DFT results

Within PBE, CaSrHf$_2$O$_6$ in Amm2 (remark: doubtful: it includes the strain energy of another functional's geometry) is found to have a formation energy of -3.36 eV per atom.
Within LAK, PdCo5 in P-6m2 is found to have a calculated band gap of 0.00 eV.